First-principles data

Within r2SCAN-L, RhN2 (Pnnm) is found to have an electronic density of states near the Fermi level (within about 0.2 eV) of 0.552 states/eV per atom.
Within r2SCAN+SOC, SrCa2YTe4 (P2/m) is found to have an electronic density of states near the Fermi level (within about 0.2 eV) of 0.305 states/eV per atom.
Within MS2, ordered Zr0.5Ti0.5N (C2/m) is found to have an electronic density of states near the Fermi level (within about 0.2 eV) of 0.397 states/eV per atom.
Within r²SCAN, Sr4Ni3P (Pmm2) is found to have an electronic density of states near the Fermi level (within about 0.2 eV) of 0.507 states/eV per atom, a G_Hill of 19.77 GPa, a Young's modulus (Voigt–Reuss–Hill average) of 49.98 GPa, a Poisson's ratio (Voigt–Reuss–Hill average) of 0.264, a vL (polycrystal) of 3.709 km/s and a polycrystalline transverse sound velocity of 2.100 km/s.
Within HSE, Ga2NP (R3m) (under 8 GPa pressure) is found to have an electronic density of states near the Fermi level (within about 0.2 eV) of 0.025 states/eV per atom.
PtZn7Cd (Fmm2) was studied in r2SCAN+rVV10, where its electronic density of states near the Fermi level (within about 0.2 eV) equals 0.232 states/eV per atom.
alpha-NbPt3 was studied in rSCAN, where its electronic density of states near the Fermi level (within about 0.2 eV) equals 0.562 states/eV per atom.
LaFe2Ga (P63/mmc) (using the LaFe2Si cell parameters) was studied in DFT-LDA, where its electronic density of states near the Fermi level (within about 0.2 eV) equals 0.924 states/eV per atom, its spin polarisation near the Fermi level equals -36.10 % and its largest local spin magnetic moment μ_spin equals 1.486 Bohr magnetons.